DFT results

## Ga₄Al₃Sb₄As₃ (Imm2, #44)
r2SCAN+SOC results
reciprocal of the direction-averaged inverse hole effective mass: 0.121 m₀

## Al₂In₄SbPAs₄ (Cm, #8)
PBEsol results
polycrystalline shear modulus in the Voigt-Reuss-Hill approximation: 29.74 GPa
isotropic Young's modulus in the Voigt–Reuss–Hill (VRH) scheme: 76.51 GPa
Poisson's ratio νH in the Hill approximation: 0.286
calculated Vickers hardness (empirical relation): 4.491 GPa
longitudinal sound velocity vl (polycrystalline): 4.459 km/s